| Formula | Case | Functional | Remark | Result |
|---|---|---|---|---|
| m-HfO2(010) with TiN(001) top and bottom electrodes and 3.7 additional O atoms per nm² | Ti atom (bonded to 2 O at 1.88 to 2.03 Å and 5 N at 2.11 to 2.56 Å; bonded to the added O; 0.4 Å outside the electrode's outer plane) at interstitial O (1.7 Å into the monoclinic HfO2(010) from the electrode's outer plane) in a stack | LAK ΔSCF on r²SCAN geometries | atoms' shifts narrowly missed their lab check; one small model of the interface; includes a wider rearrangement of the stack | core-level Ti 2p binding-energy shift (relative to the same atom without the defect) 0.35 eV |
| anatase (titanium dioxide) | complex of Al incorporated on the Ti sublattice and a vacant O site (Al_{Ti}–Vac_{O}), charge +1, atom: Ti with 5 O at 1.84 to 1.94 Å, 2.1 Å from the defect | r²SCAN ΔSCF | such values missed their lab check, which had only other elements; HSE06 may give another structure | core-level Ti 2p binding-energy shift (relative to the perfect crystal) -0.25 eV; initial-state part of the Ti 2p shift (relative to the perfect crystal) -0.44 eV; final-state (screening) part of the Ti 2p shift (relative to the perfect crystal) 0.19 eV |